CsGaOTe (space group Pmm2) was studied in MACE-MPA-0 (machine-learned potential), where its volume equals 31 Å³/atom. Ba₂TiPbO₆ (space group No. 38) (-4.5% uniaxial strain along [100]) was studied in DFT (PBEsol) (remark: doubtful), where its electron effective mass equals 0.64 m_e. Within DFT (PBEsol), CoCu₃Al₃ (space group No. 44) (+2.25% biaxial strain in the (100) plane) is found to have a density of states within about 0.2 eV of the Fermi level of 0.392 states/eV per atom and an energy relative to the unstrained cell of 7.614 meV/atom. defect chalcopyrite CdAl₂S₄ (space group No. 82) was studied in DFT (PBE) (remark: doubtful), where its hole mass (harmonic mean over directions) equals 2.053 m_e.